## non-crystalline SiO2 with 4.1 F atoms per square nanometre, etch step (*O)SiF3 + Cl2(g) → *OCl + SiClF3(g) (Cl2 breaking the last Si-O back bond; once the site has reacted with 1 HF), one Si at the site coordinated before the step to F at 1.56, 1.56 and 1.57 Å and O at 1.60 Å, 1.45 nm² simulation cell
r2SCAN+rVV10 results
remark: one patch of a glass that a learned potential made; one site of one small amorphous model; the surface is metastable, as it has a lower form
ZPE correction to the activation energy from the adsorbed state: -0.04 eV
zero-point energy correction to the transition-state energy, relative to the separated reactants: -0.02 eV
ZPE correction to E_ads before reaction: 0.02 eV
ΔZPE of reaction (separated reactants → separated products): -0.02 eV